Calculations on a complex of F replacing O and Mg replacing Al in rhombohedral perovskite LaAlO3 (charge 0, atom: Mg with 5 O at 1.95 to 1.99 Å and 1 F at 2.02 Å, part of the defect) with HSE06 ΔSCF on r2SCAN geometries (remark: such values missed their lab check, which had only other elements; the frozen core may make Mg's shifts 10 to 20% too large) yield a core-level Mg 2p binding-energy shift (relative to Mg on Al's site at charge -1) of 0.49 eV.
With HSE06 ΔSCF on r2SCAN geometries, we obtain for a complex of Mg replacing Cu and an O vacancy in cuprite Cu2O (charge -1, atom: Mg with 4 O at 1.90 to 2.06 Å, part of the defect) (remark: such values missed their lab check, which had only other elements; the frozen core may make Mg's shifts 10 to 20% too large) a core-level Mg 2p binding-energy shift (relative to Mg on Cu's site at charge +1) of -2.07 eV.
Calculations on Ga on Al's site next to Mg on Al's site in alpha-Al2O3 (R-3c) (charge -1, atom: Mg with 6 O at 1.94 to 2.09 Å, part of the defect) with PBEsol ΔSCF on r2SCAN geometries (remark: such values missed their lab check, which had only other elements; the frozen core may make Mg's shifts 10 to 20% too large) yield a core-level Mg 2p binding-energy shift (relative to Mg on Al's site at charge -1) of 0.01 eV.
With HSE06 ΔSCF on r2SCAN geometries, we obtain for a complex of Mg replacing Zr and Ta replacing Zr in baddeleyite (ZrO2) (charge -1, atom: Mg with 7 O at 2.01 to 2.61 Å, part of the defect) (remark: such values missed their lab check, which had only other elements; the frozen core may make Mg's shifts 10 to 20% too large) a core-level Mg 2p binding-energy shift (relative to Mg on Zr's site at charge -2) of 0.16 eV.
With PBEsol ΔSCF on r2SCAN geometries, we obtain for C on N's site next to Mg on B's site in BN (F-43m) (charge 0, atom: Mg with 3 N at 1.83 Å and 1 C at 1.91 Å, part of the defect) (remark: such values missed their lab check, which had only other elements; the frozen core may make Mg's shifts 10 to 20% too large; less sure, as charge may have moved towards the hole) a core-level Mg 2p binding-energy shift (relative to Mg on B's site at charge -1) of 1.46 eV.
Calculations on B on C's site next to Mg on C's site in C (Fd-3m) (charge -1, atom: Mg with 12 C at 1.86 to 2.58 Å and 1 B at 1.90 Å, part of the defect) with HSE06 ΔSCF on r2SCAN geometries (remark: such values missed their lab check, which had only other elements; one k-point can split like atoms by about 0.3 eV; the frozen core may make Mg's shifts 10 to 20% too large) yield a core-level Mg 2p binding-energy shift (relative to Mg on C's site at charge -2) of 2.58 eV.
With r2SCAN ΔSCF, we obtain for a complex of Mg replacing Si and S replacing C in 4H-SiC (4H polytype, charge 0, on the Si site with 4 C at 1.88 to 1.89 Å and the C site with 4 Si at 1.89 Å, atom: Mg with 4 C at 2.03 to 2.60 Å and 1 S at 2.34 Å, part of the defect) (remark: such values missed their lab check, which had only other elements; the frozen core may make Mg's shifts 10 to 20% too large) a core-level Mg 2p binding-energy shift (relative to Mg on Si's site at charge -2) of 1.17 eV, an initial-state part of the Mg 2p shift (relative to Mg on Si's site at charge -2) of 1.18 eV and a final-state (screening) part of the Mg 2p shift (relative to Mg on Si's site at charge -2) of -0.01 eV.